{"formula": "initially bare amorphous InGaZnO4, after replacing 1.7 O per nm² by 2 Br each", "case": "1.16 nm² cell", "xc": "r²SCAN+rVV10", "remark": "one patch of a glass that a learned potential made", "vacuum level offset between the modified and unmodified surfaces (modified minus unmodified), referenced to the bulk-like region of the slab [eV]": 0.26}